{"compound": "Sr8Al12O21Te2", "space_group": "P1", "method": "r²SCAN", "density [g cm⁻³]": 3.32, "E_hull (compound itself excluded from the hull) [meV per atom]": 58, "E_coh [eV/atom]": 5.83}
{"compound": "LiClO₂", "space_group": "C2/m, no. 12", "method": "r²SCAN+rVV10", "static k value": 4.3}
{"compound": "NdYSbTe₃", "space_group": "Pmm2, no. 25", "system": "wavelength: 633, thickness: 10", "method": "r²SCAN+rVV10, for the best-conducting or the mean polarisation", "remark": "above a zero of ε1 at 1.84 eV that is too damped to count", "first plasmon energy E_p (best-conducting or mean polarisation) [eV]": 15.69}
{"compound": "CuNbCl₆", "space_group": "R-3, no. 148", "method": "r²SCAN", "magnetic moment [Bohr magnetons per atom]": 0.00}